Computed values

Formula	Symmetry	Case	Theory	Result	expt.
Hf3V3Al6C10	P-3m1	-0.75% biaxial strain in the (0001) plane	PBEsol	cell length a 3.230 Å; c-axis lattice parameter 26.03 Å; D_calc 6.851 g/cc; mean nearest-neighbour distance 2.053 Å; shortest Hf–X distance (X in the first shell) 2.250 Å; d_max from Hf to its first coordination shell 2.393 Å	-
ordered LiTa0.5Nb0.5PCl	P-6m2	-	PBEsol	cell length a 3.340 Å; c-axis lattice parameter 42.50 Å; D_calc 5.104 g/cc; mean nearest-neighbour distance 2.464 Å	-
beta-CuBr	P63mc	-	PBE	cell length a 4.038 Å; c-axis lattice parameter 6.647 Å; D_calc 5.075 g/cc; mean nearest-neighbour distance 2.475 Å	a = 4.06 Å (hP4); CuBr (zincblende, F-43m): density 5.17 g/cm³
PtNi2TeO6	R3	-	PBE	cell length a 5.345 Å; c-axis lattice parameter 14.01 Å; D_calc 7.706 g/cc; mean nearest-neighbour distance 2.069 Å; shortest Ni–X distance (X in the first shell) 2.058 Å; d_max from Ni to its first coordination shell 2.153 Å	-